Calculated properties

| Formula | Symmetry | Theory | ⟨d⟩ from the Si site to its 12 NNs [Å] |
|---|---|---|---|
| Cu3Si2 | C2/m | DFT-PBEsol | 2.620 |